DFT results

1. Ag$_2$Fe$_2$SeTe$_3$ (C2, monoclinic): AM05 (remark: not the ground state) net spin moment 0.91 μ_B/atom
2. Ca$_2$MgAsClI$_2$ (Pm, monoclinic): PBEsol+U (remark: doubtful) directionally averaged hole effective mass (harmonic mean) 1.008 m_0
3. YCo (Cmcm), on the lattice of YGe: GGA-PBEsol mean density of states in a window of roughly ±0.2 eV centred on E$_F$ 1.000 states/eV per atom, average electron speed at the Fermi level 2.134 10⁵ m/s, DOS spin polarization near E$_F$ -16.60 %, maximum local spin moment 0.686 μ_B
4. MgZn$_6$Se$_6$Te (R3m, rhombohedral): PET-OMat-S+D3(BJ) (machine-learned potential) elastic stiffness constant C$_{44}$ 18.11 GPa, polycrystalline Poisson's ratio ν (Hill average) 0.323, isotropic aggregate V$_P$ 4.161 km/s, transverse sound velocity v$_t$ of the polycrystalline aggregate 2.129 km/s, Θ$_D$ (elastic) 246.5 K
5. HgZn$_4$Se$_2$Te$_3$ (R3m, rhombohedral), -1.2% uniaxial strain along [11-20]: PET-OMat-S+D3(BJ) (machine-learned potential) V/N 27.1 A^3/atom
6. ZrIr$_2$Li (P4/mmm, tetragonal): r²SCAN mean density of states in a window of roughly ±0.2 eV centred on E$_F$ 0.534 states/eV per atom, orientationally averaged unscreened plasma frequency 5.418 eV, intraband plasma energy for polarisation parallel to the basal plane 6.063 eV, Drude plasma frequency for light polarized along c 3.816 eV, direction-averaged ρλ 10.47 10⁻¹⁶ Ω m², basal-plane ρλ 8.440 10⁻¹⁶ Ω m²
7. Mn$_5$S$_4$Se (Cm, monoclinic), on the lattice of Cd5S4Se: r²SCAN calculated band-gap energy 1.03 eV
8. alpha-sodium aluminate (R$\bar{3}$m, rhombohedral): PBEsol+D3 V/N 9.3 A^3/atom
9. FrKI$_2$ (R$\bar{3}$m, rhombohedral), -3% biaxial strain in the (0001) plane: r²SCAN (remark: without LO-TO splitting) maximum zone-center phonon frequency (no LO-TO splitting) 112 cm-1
10. PbCd2SSe2 (P-3m1), on the lattice of PbSn2SSe2: r²SCAN calculated E$_g$ (direct) 1.136 eV
11. BaCaCd2Ag2 (P-3m1): r²SCAN basal-plane ρ$_e$-ph at 300 K 18.55 uOhm cm, e-ph resistivity at 300 K (I ∥ c) 61.32 uOhm cm, EPC constant λ 0.389, electronic mean free path ℓ at 300 K 6.981 nm
12. YAg$_2$ (I4/mmm, tetragonal): GGA-PBEsol mean density of states in a window of roughly ±0.2 eV centred on E$_F$ 0.404 states/eV per atom, average electron speed at the Fermi level 5.803 10⁵ m/s, orientationally averaged unscreened plasma frequency 4.565 eV, intraband plasma energy for polarisation parallel to the basal plane 4.766 eV, Drude plasma frequency for light polarized along c 4.135 eV, direction-averaged ρλ 15.82 10⁻¹⁶ Ω m²
13. Au$_3$Li (P4/mmm, tetragonal), on the lattice of Au3Zn: r²SCAN average nearest-neighbor distance ⟨d$_{NN}$⟩ 2.742 Å, Li-site bond length averaged over the 12 nearest neighbours 2.796 Å
14. Sr3VPO8 (R3m): SevenNet-0 (machine-learned potential) modulus of rigidity (Hill average) 28.70 GPa, E$_{Hill}$ 76.60 GPa, elastic stiffness constant C$_{11}$ 109.0 GPa, elastic stiffness constant C$_{12}$ 55.35 GPa, elastic stiffness constant C$_{13}$ 52.53 GPa, elastic stiffness constant C$_{33}$ 165.8 GPa
15. La4Ni3PtBi4 (P-43m): MACE-MPA-0 (machine-learned potential) modulus of rigidity (Hill average) 39.86 GPa, E$_{Hill}$ 103.4 GPa, highest Γ-point phonon frequency of the simulation cell 134.3 cm-1, energy relative to the composition-weighted average of LaNiBi and LaPtBi in their F$\bar{4}$3m forms 7.192 meV/atom, polycrystalline Poisson's ratio ν (Hill average) 0.297, isotropic aggregate V$_P$ 3.838 km/s
16. PbSn2ZnS4 (Cm), +3% biaxial strain in the (100) plane, other dimensions held: HSE calculated band-gap energy 1.98 eV
17. ZrHfNbN$_3$ (P3m1, trigonal): r2SCAN+SOC V/N 11.5 A^3/atom
18. Sr$_2$LaSbO$_6$ (C2/m, monoclinic): GW (G0W0 from HSE06) calculated E$_g$ (direct) 6.548 eV
19. CsRbSn$_2$O$_3$ (C2, monoclinic), on the lattice of CsKSn2O3: GGA-PBEsol (remark: doubtful) average electronic part of the relative permittivity 4.931, mean long-wavelength refractive index 2.221
20. Y2CuAl (Fm-3m): PET-OMAD-S (machine-learned potential) compression modulus 64 GPa
21. PtAl$_4$Si (R$\bar{3}$m, rhombohedral): PET-OMAD-S (machine-learned potential) wavenumber of the lowest-lying optical phonon at the Brillouin zone centre (negative if imaginary) 87.22 cm-1
22. alpha-V2O5 (Pmmn), +0.75% shear strain between [010] and [100]: revM11 calculated band-gap energy 9.19 eV; vs lab value: unstrained V2O5 (Pmmn): band gap = 2.23 eV
23. Zr$_2$P$_2$TeSe (Imm2, orthorhombic): GGA-PBEsol (remark: without LO-TO splitting) maximum zone-center phonon frequency (no LO-TO splitting) 324 cm-1
24. PtPdNi$_4$ (F$\bar{4}$3m, cubic): HISS wavenumber of the lowest-lying optical phonon at the Brillouin zone centre (negative if imaginary) 43.42 cm-1
25. SrPtO$_3$ (P6$_3$22, hexagonal): r²SCAN V/N 15.4 A^3/atom
26. K$_2$TiNbO$_6$ (Fm$\bar{3}$m, cubic): PET-OMAD-S (machine-learned potential) V/N 12.3 A^3/atom
27. SrCu$_2$In$_2$ (I4/mmm, tetragonal): r²SCAN mean density of states in a window of roughly ±0.2 eV centred on E$_F$ 0.467 states/eV per atom, orientationally averaged unscreened plasma frequency 6.144 eV, intraband plasma energy for polarisation parallel to the basal plane 6.569 eV, Drude plasma frequency for light polarized along c 5.190 eV, direction-averaged ρλ 11.27 10⁻¹⁶ Ω m², basal-plane ρλ 9.799 10⁻¹⁶ Ω m²
28. Mg$_4$SeO$_3$ (Pm$\bar{3}$m, cubic): PBEsol+D3 compression modulus 109 GPa
29. Cd2SSe (I41/amd), +1.5% biaxial strain in the (001) plane: DFT-LDA V/N 20.9 A^3/atom
30. Sb$_6$S$_3$Se$_2$Te$_4$ (Cm, monoclinic), at 1.5 GPa: rVV10 longest center-to-vertex distance in the Te coordination polyhedron 3.191 Å, volumetric strain -3.925 %
31. LaPt$_4$Ag (F$\bar{4}$3m, cubic): PET-MAD-S 1.6 (machine-learned potential) wavenumber of the lowest-lying optical phonon at the Brillouin zone centre (negative if imaginary) 52.81 cm-1
32. BaCa$_2$O$_3$ (Immm, orthorhombic), on the lattice of BaSr2O3: HSE wavenumber of the lowest-lying optical phonon at the Brillouin zone centre (negative if imaginary) -147.1 cm-1